crystal & symmetry & system & theory & remark & result \\
\hline
gaseous SeH(OMe) & - & name: hydrido(methoxo)selenium & ωB97M-V//ωB97X-D3(BJ) & - & weight of Se-centered 4p orbitals in the relaxed anion's excess-electron orbital 84 %; weight of O-centered 2p orbitals in the relaxed anion's excess-electron orbital 10 %; r$_{rms}$ of the extra electron's orbital in the relaxed anion 1.7 Å \\
BiPtTe & P213 & r2SCAN structure & r²SCAN & without dispersion, so weakly bound layers or chains may lie too far apart & v$_{F}$ (Fermi-surface average) 5.88 ×10⁵ m/s \\
the gas-phase reaction Cu(nacnac)(vtms) → Cu(nacnac) + SiMe3(vinyl) & - & nacnac: N,N'-dimethyl-2,4-pentanediiminato, vtms: vinyltrimethylsilane & a collision-limit estimate on r2SCAN-D4//PBE0-D3(BJ) & not checked against measurements & log10 of an upper bound on the high-pressure rate constant in s⁻¹ at 200 °C 1.0; log10 of an upper bound on the high-pressure rate constant in s⁻¹ at 300 °C 4.3; log10 of an upper bound on the high-pressure rate constant in s⁻¹ at 400 °C 6.7 \\
an isolated pair of neutral Na and Ti atoms & - & lowest electronic state found, relative to the separate atoms & scalar-relativistic r2SCAN & not checked against measurements & interatomic potential at 0.4 Å 1071.7 eV; interatomic potential at 0.45 Å 765.4 eV; interatomic potential at 0.5 Å 555.3 eV; interatomic potential at 0.6 Å 311.8 eV \\
isolated slab with 4 metal-atom layers built from bulk ferroelectric Pca21 HfO$_{2}$ in the (001) orientation & - & polar axis c, in-plane lattice relaxed, with areas as cut, bare, faces named by its polarization as cut & PBEsol on r2SCAN+rVV10 geometries & not checked against measurements & polymorph energy of the bulk from which the slab was cut, measured from the monoclinic (P21/c) bulk 60.0 meV per cation \\
hydroxylated monoclinic ZrO2(-111), with 4.5 bridging OH per nm² & - & C atom (bonded to 2 C and O) of intact adsorbed hexafluoroacetylacetone (enol), coverage 0.75 per nm² & PBEsol ΔSCF on r2SCAN+rVV10 geometries & not checked against measurements; at best metastable, as a reacted form is lower; a bond of the surface opens & relative C 1s binding energy (zero at C bonded to O and 2 C in Hhfac vapour, 1.23, 1.43 and 1.54 Å from the neighbouring heavy atoms) -2.49 eV \\
hafnon (HfSiO$_{4}$) & - & Si-site vacancy, charge -3, spin 1/2, about Cs symmetry, nucleus: Hf with 8 O at 1.97 to 2.42 Å, 2.13 Å from the atom with the most spin & HSE06 & this charge is never the stable one; the isotropic part lacks core polarization & A$_{iso}$(¹⁷⁷Hf) 0.72 MHz; ¹⁷⁷Hf dipolar HFC A$_{dip}$ (A∥ = A$_{iso}$ + 2A_dip) 1.47 MHz \\
amorphous SiO$_{2}$ after drying, with 1.4 free OH/nm² and exposed, strained Si centers & - & B atom (bonded to 3 F, and to O of the surface) of intact adsorbed BF3, coverage 0.69 per nm² & PBEsol ΔSCF on r2SCAN+rVV10 geometries & its lab check passed, but had no case like this; one small patch, and a learned potential made the glass; the surface is metastable, as it has a lower form; at best metastable, as a reacted form is lower & B 1s core-level binding energy (CLBE, from the surface's pre-adsorption vacuum level, aligned to one measured peak) 199.52 eV \\
amorphous indium gallium zinc oxide with an atomic ratio of In:Ga:Zn = 4:2:3 & - & In atom (bonded to 5 O; 3.86 Å from the defect) at an O vacancy (charge +2; the missing O was bonded to 1 In, 1 Ga and 2 Zn; nearest metals Zn at 2.3 Å, Zn at 2.3 Å, Ga at 2.9 Å, Ga at 3.2 Å and In at 3.7 Å) & r²SCAN & such values missed their lab check, which had only other elements; a learned potential made the glass; includes a lasting rearrangement of the glass & C_Q(¹¹⁵In) 249 MHz; EFG tensor asymmetry 0.39 \\
amorphous In-Ga-Zn oxide (In:Ga:Zn = 2:1:1) & - & O atom (bonded to 2 In and 2 Zn; 3.74 Å from the defect) at an O vacancy (charge 0; the missing O was bonded to 3 In; nearest metals In at 1.7 Å, In at 1.9 Å, In at 2.3 Å, In at 3.1 Å and Ga at 3.3 Å) & HSE06 on r2SCAN geometries & such values missed their lab check; a learned potential made the glass & NQCC C_Q for ¹⁷O 1.00 MHz \\
oxidation by aqueous ClO⁻ of the Ge–Ge bond in germanium modeled as a Ge(GeH$_{3}$)(OH)$_{2}$–GeH$_{3}$ cluster & - & 3 further explicit waters, etchant at 1 mol/L, multistep oxidation & PBE0-D3(BJ)/SMD//B3LYP-D4 & this method missed its lab check; the change with temperature is unreliable; ωB97M-V's barriers for Ge and SiGe are far above those from measured etch rates & log10 of the Eyring rate constant per bond (s⁻¹) at 80 °C and 1 M etchant 0.5 \\
interstitial O$_{2}$ molecule in amorphous In-Ga-Zn oxide (In:Ga:Zn = 1:3:2) & - & at a site beside a void where it rests at charge 0 as a triplet O2 molecule, with O bonded to no metal, and O bonded to no metal & HSE06 & a learned potential made the glass; not checked against measurements, and a related check on crystals missed; one site in one model & effective U parameter (correlation energy) -0.53 eV \\